Simulation summary

With DFT-PBEsol, we obtain for ScAgSSe (Cm) (biaxially strained by -1% in the (010) plane) a volume of 19.6 Å³ per atom. Calculations on Mg₄TeO₇ (R3) with DFT (r2SCAN) yield a volume of 12.2 Å³ per atom. With hybrid DFT (HSE06), we obtain for Y₃Ni₂Au (P4/mmm) a DOS near EF (about ±0.2 eV) of 0.534 states/eV per atom, a polycrystalline shear modulus in the Voigt-Reuss-Hill approximation of 32.68 GPa, a polycrystalline Young's modulus (Hill) of 87.17 GPa, a c11 of 132.8 GPa, a c12 of 65.20 GPa and a c13 of 59.57 GPa. With HISS, we obtain for Ca₃Ga₂As₄ (C2/c) a volume of 24.3 Å³ per atom. Calculations on Cs₂ZnCl₂Br₂ (I4/mmm) with WC yield a lowest Γ-point phonon frequency excluding acoustic modes (imaginary reported as negative) of 45.70 cm-1. With DFT (r2SCAN), we obtain for LaNi₄Si (Cmmm) a volume of 14.1 Å³ per atom. Calculations on graphite (carbon) (P6₃/mmc) with hybrid DFT (HSE06) yield a computed energy band gap of 0.00 eV. When it is measured, the band gap is 0.0 eV (graphite, 0 K). With DFT (r2SCAN), we obtain for HfIr₃ (Pm-3m) (under +2.25% shear between [001] and [110]) (remark: without LO-TO splitting) a maximum zone-center phonon frequency (no LO-TO splitting) of 179 cm-1. With hybrid DFT (HSE06), we obtain for CuAl₂AsS₂ (I-4m2) a lowest Γ-point phonon frequency excluding acoustic modes (imaginary reported as negative) of 80.31 cm-1. Calculations on YAl₂Ga₂N₅ (R3m) (in the ScAl₂Ga₂N₅ lattice) with DFT-PBEsol yield a lowest Γ-point phonon frequency excluding acoustic modes (imaginary reported as negative) of -31.21 cm-1, a mean high-frequency relative permittivity of 6.098, an orientationally averaged refractive index in the long-wavelength limit of 2.469 and a signed birefringence (nε − nω) of -0.162. Calculations on Y2ZnGe3 (P-6m2) with PET-OMAD-S (machine-learned potential) yield a ΔEf of -0.66 eV atom⁻¹. With rev-vdW-DF2, we obtain for Hf₂PdAg (P4/mmm) (remark: doubtful) a DOS near EF (about ±0.2 eV) of 1.068 states/eV per atom and an average Fermi velocity of 3.152 10⁵ m/s. With DFT-PBEsol, we obtain for Sc₆CuAuIn₄ (I4/mmm) a lowest Γ-point phonon frequency excluding acoustic modes (imaginary reported as negative) of 14.45 cm-1. With WC, we obtain for NbMo4Si (Amm2) a computed energy band gap of 0.00 eV. Calculations on LiHfIrPb (F-43m) with DFT-PBEsol yield a ΔEf of -0.49 eV atom⁻¹. With SOGGA, we obtain for Ta4SnC2As (P-6m2) a volume of 14.6 Å³ per atom. With DFT (r2SCAN), we obtain for cuprite cuprous oxide (ε_[111] = +1.5%, uniaxial) an E(ε) − E(0) of 0.163 meV per atom and a uniaxial stress σ (positive in tension) of 0.268 GPa. Calculations on Al₃B₂As₅ (R3m) (biaxially strained by -1.2% in the (10-10) plane) with PET-OMat-S (machine-learned potential) yield an E(ε) − E(0) of 3.299 meV per atom and a mean in-plane stress σ∥ (positive = tensile) of -2.239 GPa. Calculations on Sr2LaTaO6 (C2/m) with DFT-PBEsol yield a lowest Γ-point phonon frequency excluding acoustic modes (imaginary reported as negative) of 31.37 cm-1, a mean high-frequency relative permittivity of 4.493 and an orientationally averaged refractive index in the long-wavelength limit of 2.120. With PET-OMAD-S+D3(BJ) (machine-learned potential), we obtain for InGa5BAs7 (R3m) a lowest Γ-point phonon frequency excluding acoustic modes (imaginary reported as negative) of 27.74 cm-1. With DFT-PBEsol, we obtain for BaSrPdGa (R3m) (remark: without LO-TO splitting) a maximum zone-center phonon frequency (no LO-TO splitting) of 180 cm-1. With DFT-PBEsol, we obtain for In4BAs5 (Imm2) (remark: without LO-TO splitting) a maximum zone-center phonon frequency (no LO-TO splitting) of 590 cm-1. Calculations on PdV₂O₆ (C2/m) with MACE-MPA-0 (machine-learned potential) yield a volume of 16.7 Å³ per atom. Calculations on LuScSi (I4/mmm) with hybrid DFT (HSE06) yield a computed energy band gap of 0.00 eV. Calculations on SrAgSi₃ (I4mm) (biaxially strained by +2.4% in the (110) plane) with hybrid DFT (HSE06) yield a DOS near EF (about ±0.2 eV) of 0.189 states/eV per atom, an E(ε) − E(0) of 8.254 meV per atom and a mean in-plane stress σ∥ (positive = tensile) of 2.720 GPa. With LAK, we obtain for BeZnIBr3 (P1) (remark: doubtful: it includes the strain energy of another functional's geometry) an enthalpy of mixing ΔH_mix from the I222 end members BeZnI₄ and BeZnBr₄ of 3.311 meV per atom. With r²SCAN+D3(BJ), we obtain for V₂ZrS₅Te (P3m1) a ΔEf of -1.12 eV atom⁻¹. With DFT (r2SCAN), we obtain for BeGeSb₂ (I-42d) a ΔEf of 0.00 eV atom⁻¹. Calculations on YSc₂In₃Se₆ (C2/m) with r²SCAN+rVV10 (remark: doubtful) yield a CBM effective mass of 0.72 m0. With DFT (r2SCAN), we obtain for PtZn₂ (I4/mmm) (in the PtAu₂ lattice) a mean nearest-neighbor separation of 2.704 angstrom and an average of the 12 shortest interatomic distances from the Zn site of 2.936 angstrom. Calculations on Ag₅In (P4/mmm) with DFT (r2SCAN) yield a density of 9.923 g/cm³, a mean nearest-neighbor separation of 2.867 angstrom, a lattice parameter a of 3.438 angstrom, a c-axis lattice parameter of 9.264 angstrom and an average of the 10 shortest interatomic distances from the Ag site of 2.911 angstrom. With DFT (LDA), we obtain for full-Heusler Fe₂GaV a lowest Γ-point phonon frequency excluding acoustic modes (imaginary reported as negative) of 218.4 cm-1.